First-principles data

compound  space group  system  theory  remark  κL [W/m·K]  κ_lat without phonon-isotope scattering [W/m·K]  lattice thermal conductivity κL for 100 nm grains [W/m·K]  lattice thermal diffusivity αL [mm²/s]  isochoric volumetric heat capacity [MJ/(m³ K)]  anharmonic phonon line width in % of frequency (heat-capacity-weighted average)  measured
ZnSiAs2  R3m  300 K  r²SCAN  metallic, and in good metals electrons carry most of the heat; the lattice part leaves out scattering by electrons, so may be too high  17  18  7.9  10  1.73  1.1  ZnSiAs2 (I-42d): thermal conductivity = 14 W/(m K) (298 K)
Zr3N4  Pnma  600 K  r²SCAN  -  2.9  2.9  2.6  0.94  3.08  5.0  -